## KTlGe2I6 (Fm-3m)
r²SCAN results
ΔH_f: -0.6 eV atom⁻¹

## Ta₄W₄NiSe (P4/nmm, tetragonal)
r2SCAN+rVV10 results
ΔH_f: -0.2 eV atom⁻¹

## Zr2Cu2Be15 (R-3m)
r²SCAN results
ΔH_f: -0.3 eV atom⁻¹

## HfPt8 (I4/mmm)
r²SCAN results
ΔH_f: -0.6 eV atom⁻¹

## TlBiS₂ (R3̄m, rhombohedral)
r²SCAN results
ΔH_f: -0.5 eV atom⁻¹

## Na₂HgPb (P6₃/mmc, hexagonal)
r²SCAN results
ΔH_f: -0.3 eV atom⁻¹

## Rb₂Mn₂CrS₄ (Ibam, orthorhombic)
r²SCAN results
ΔH_f: -1.2 eV atom⁻¹

## Cs2UO4 (I4/mmm)
PBE results
ΔH_f: -2.6 eV atom⁻¹
experimental value: formation enthalpy = -461 kcal/mol (298 K)

## Hf₄Ta₂O₁₃ (P1, triclinic)
HSE06 results
ΔH_f: -3.4 eV atom⁻¹

## FePdF5 (P21/c)
r²SCAN results
ΔH_f: -2.1 eV atom⁻¹

## BaTcBr₆ (R3̄m, rhombohedral)
r2SCAN+rVV10 results
ΔH_f: -1.3 eV atom⁻¹

## BiSbS₃ (Pnma, orthorhombic)
r2SCAN+rVV10 results
ΔH_f: -0.4 eV atom⁻¹